First-principles data

CuCoTe4 (C2/m, monoclinic) was studied in r2SCAN, where its average Bader charge of Cu equals 0.18 e, its average Bader charge of Co equals 0.16 e and its average Bader charge of Te equals -0.09 e.